First-principles data

Within DFT (PBEsol), ordered In0.5Al0.5S0.75Se0.25 (Pm) (-0.75% biaxial strain in the (010) plane) is found to have a directional harmonic mean hole mass ⟨1/m_h*⟩⁻¹ of 0.490 mₑ, an E_strain of 0.851 meV atom⁻¹ and a mean in-plane stress (negative in compression) of -0.792 GPa.
Bi4NO4Cl (C2/m) was studied in DFT (LDA), where its directional harmonic mean hole mass ⟨1/m_h*⟩⁻¹ equals 0.798 mₑ.
ordered Ge0.125Si0.875C (P3m1) was studied in DFT (PBE), where its directional harmonic mean hole mass ⟨1/m_h*⟩⁻¹ equals 0.619 mₑ.
RbZn2BO3H2 (R32) was studied in DFT (PBE), where its directional harmonic mean hole mass ⟨1/m_h*⟩⁻¹ equals 3.715 mₑ.